compound & symmetry & system & functional & remark & result & experimental value \\
\hline
NiAs-type chromium(II) telluride(11$\bar{2}$0) & P6$_3$/mmc & 8.1 Å thick & DFT-r2SCAN & - & mean density of states in a window of roughly ±0.4 eV centred on E$_F$ 0.354 states/eV per atom; spin polarisation near the Fermi level 90.99 %; largest single-site spin moment (m$_{max}$) 3.945 μ_B & - \\
t-hafnium(IV) oxide(1 0 0) & - & 9.0 Å thick & r2SCAN+D3(BJ)-ATM & - & calculated direct band gap 3.834 eV & bulk HfO2 (phase not stated): smallest direct gap = 5.9 eV \\
beta-indium(II) selenide & - & 2D form, 3-layer-thick film & PBE+D3(BJ) & - & cleavage energy E$_{cl}$ 0.29 J m-2 & - \\
Ta$_2$Se$_5$ & Pmmn & 2D form, 2-layer-thick film & DFT-PBE & - & valence band maximum below the vacuum level 6.08 eV & - \\
α-wolfram & - & - & DFT-r2SCAN & - & B$_0$ 322 GPa & bulk modulus = 323.2 GPa (300 K) \\
TaNb$_4$Ru$_5$(1 0 0) & C2/m & 13.2 Å thick & DFT-r2SCAN & - & specific surface energy 2.48 J m-2 & - \\
SnGe$_3$C$_4$ & - & 2D form & PET-OMat-S (machine-learned potential) & doubtful: the cell and its end members may not have kept one structure & ΔE$_{mix}$ vs. isostructural 2D GeC and 2D SnC 39.88 meV/atom & - \\
AgCuSn & I4/mmm & (001) surface, 19.2 Å film & DFT-PBEsol & - & electron work function 4.44 eV & - \\
MoReS$_4$ & Pmmn & 2D form, 2-layer-thick film & PBE+D3(BJ) & - & mean nearest-neighbour (NN) spacing 2.387 Å; distance between the outermost atomic planes 9.321 Å; mean interlayer distance 6.035 Å & - \\
half-Heusler lithium zinc nitride & - & Hg$_{Li}$ center, 1 out of 16 & PET-OMAD-S (machine-learned potential) & - & substitution energy 4.84 eV & - \\
hcp elemental cadmium(10$\bar{1}$0) & - & 5.1 Å thick & DFT-PBEsol & - & electron work function 4.10 eV & Cd (P63/mmc): work function = 4.22 eV (polycrystal or average over low-index faces) \\
Si2GeC & P63mc & As substituting for C, 1 in 8 & DFT (LDA) & doubtful: it includes the strain energy of another functional's geometry & substitution energy -0.35 eV & - \\
Y$_2$Hf$_2$O$_7$ (yttrium hafnate) & C2/m & - & DFT-PBEsol & - & unit cell dimension a 6.858 Å; lattice constant b 9.419 Å; cell parameter along the c axis 5.516 Å & - \\
Si$_2$N$_2$O (disilicon dinitride oxide) & Cmc2$_1$ & Ge$_{Si}$ center, 1 out of 12 & MACE-MPA-0+D3(BJ) (machine-learned potential) & - & substitution energy 2.87 eV & - \\
In$_2$NCl & Pmn2$_1$ & - & HSE06@PBE & - & calculated E$_g$ 1.83 eV & - \\
HfTi$_2$N$_3$ & P$\bar{3}$m1 & Zr$_{Hf}$ center, 16.7% Zr doping & DFT-PBEsol & doubtful: the k-mesh, or the interpolation on it, may be too coarse & mean density of states in a window of roughly ±0.4 eV centred on E$_F$ 0.377 states/eV per atom & - \\
YFeNiSi$_2$(1 0 0) & I$\bar{4}$m2 & 5.8 Å thick & RPBE & doubtful: it includes the strain energy of another functional's geometry & specific surface energy 2.02 J m-2 & - \\
Li$_2$BrCl & Imma & Se$_{Br}$ center (site 1 of 2), 1 out of 8 & PET-OMat-S (machine-learned potential) & - & substitution energy 2.34 eV & - \\
YGaPb & P$\bar{6}$2m & - & SevenNet-0 (machine-learned potential) & - & second-order elastic constant C$_{44}$ 6.97 GPa & - \\
zinc blende cadmium monoxide(1 1 0) & - & 9.1 Å thick & DFT-HSE06 & - & calculated direct band gap 1.611 eV & CdO (Fm-3m): smallest direct gap = 2.29 eV (polycrystal, optical, degenerate n-type, annealed at 1000 C, Burstein shifted, photocurrent spectroscopy) \\
HfNbAlC & P$\bar{3}$m1 & B$_{C}$ center (next to 6 Hf), 1 out of 8 & DFT-PBEsol & - & mean density of states in a window of roughly ±0.4 eV centred on E$_F$ 0.370 states/eV per atom & - \\
InAl$_2$As$_2$Sb & Imm2 & neutral V$_{As}$ center (next to 2 Al and 2 In), supercell of 30 atoms & DFT-HSE06 & - & cell spin magnetic moment 1 μ_B; largest single-site spin moment (m$_{max}$) 0.093 μ_B & - \\
AlRu & - & (110) film, about 8 Å thick, with Ti for the outermost Al & PW91 & - & mean density of states in a window of roughly ±0.2 eV centred on E$_F$ 0.801 states/eV per atom & - \\
beta-GaS & P63/mmc & sheet, 3 layers & PBE0@PBE & - & CBM depth below vacuum 3.38 eV & - \\
phenacite-type trigermanium tetranitride & - & neutral N$_{i}$ center, 28-site supercell, μ_Ge at the Ge-rich limit & PBE+D3 & doubtful: it includes the strain energy of another functional's geometry & formation enthalpy 4.65 eV & - \\
CsNiCl$_3$ (caesium nickel chloride) & P6$_3$/mmc & - & PBE+U & - & magnetic moment per atom 0.40 μ_B/atom & - \\
TiSn$_3$S$_7$Se & Cm & - & r2SCAN+D3(BJ) & doubtful & hole effective mass (harmonic mean over directions) 0.730 m₀ & - \\
Ru2Cl3Br3 & Amm2 & - & rev-vdW-DF2 & doubtful & mean density of states in a window of roughly ±0.4 eV centred on E$_F$ 0.572 states/eV per atom & - \\
Hf2TiSe6 & C2/m & sheet, 1 layer & r2SCAN+rVV10 & - & valence band maximum below the vacuum level 5.70 eV & - \\
W$_5$Mo$_2$ & Fmmm & - & DFT-r2SCAN & - & formation enthalpy 0.01 eV atom⁻¹ & - \\
KLaTi$_2$O$_6$ & I$\bar{4}$2m & - & DFT-PBEsol & doubtful & hole effective mass (harmonic mean over directions) 1.159 m₀ & - \\
Al$_2$O$_3$ (aluminum(III) oxide) & R3m & neutral V$_{O}$ center (site 2 of 3), 35-site supercell, μ_O at the O-rich limit & DFT-r2SCAN & - & formation enthalpy 7.26 eV & - \\